Computed values

formula & symmetry & case & theory & result \\
\hline
trigonal lithium niobate & - & Ir incorporated on the Li sublattice & DFT-HSE06 & nearest-neighbor Ir-O distance (charge state -4) 1.97 Å; off-center distance of the Ir dopant, charge state -4 1.03 Å \\
Aurivillius-phase SrBi2Ta2O9 & Cmc21 & Ir on Sr's site & DFT-r2SCAN & nearest-neighbor Ir-O distance (charge state -1) 2.05 Å; off-center distance of the Ir dopant, charge state -1 1.11 Å \\
yttrium aluminum garnet (YAG) & - & Ir incorporated on the Y sublattice & DD-RSH-CAM & nearest-neighbor Ir-O distance (charge state +4) 2.01 Å; off-center distance of the Ir dopant, charge state +4 0.00 Å; nearest-neighbor Ir-O distance (charge state +3) 2.06 Å; off-center distance of the Ir dopant, charge state +3 0.01 Å; nearest-neighbor Ir-O distance (charge state +2) 2.11 Å; off-center distance of the Ir dopant, charge state +2 0.01 Å \\